Computed values

(0001) Ca₃Sn surface (No. 194), 11.1 Å film / r2SCAN / average DOS within approximately ±0.2 eV of the Fermi level: 0.663 states/eV per atom
ZrNb₃C₃ (No. 160) / PBEsol / average DOS within approximately ±0.4 eV of the Fermi level: 0.541 states/eV per atom
Au₂AgIn₂ (No. 59), point defect V_In× (10-fold site), 30-atom cell / r2SCAN / average DOS within approximately ±0.4 eV of the Fermi level: 0.328 states/eV per atom
AlB2-type TiB2 (P6/mmm), (10-11) surface, 10.1 Å film / SevenNet-0 (machine-learned potential) / surface energy per unit area: 2.57 J/m^2
(010) WRu₆Al₅ surface (No. 65), 12.7 Å film / HSE06 / calculated energy band gap: 0.00 eV
Sc₄Zr₂Al₂SiC (No. 139) / PBEsol / average volume per atom: 20.5 Å^3/atom
ordered Ta₀.₅Nb₀.₅Ge₂ (No. 12) / PBEsol (remark: without LO-TO splitting) / highest optical phonon frequency at Γ: 232 1/cm
Cu₂HgSiSe₄ (No. 31), point defect Mo_Cu, 1 in 8 / HSE06 / calculated widest DOS gap near the Fermi level E_F: 0.281 eV / calculated energy gap between occupied and unoccupied states: 0.000 eV
SrCa₂YPt (No. 123), point defect Ca_Y×, 30-atom cell, from the pure elements / r2SCAN / E_f: 0.01 eV
Ca₂Bi₂SbPO₈ (No. 8) / SevenNet-l3i5 (machine-learned potential) / average volume per atom: 18.1 Å^3/atom
α-TiAu, point defect In_Ti, 1 in 16 / r2SCAN / substitution energy: 0.91 eV
CaCu₂Si (No. 194), point defect Zn_Cu, 1 in 16 / PBEsol (remark: doubtful) / average DOS within approximately ±0.4 eV of the Fermi level: 0.340 states/eV per atom